Calculated properties

DFT (LDA) predicts that iron gallium nitride (Fe₃GaN) (No. 221) has a formation energy from the elements of -0.51 eV/atom.
SevenNet-0 (machine-learned potential) gives In₅AsSb₄ (No. 82) a cell volume per atom of 35.0 Å³/atom.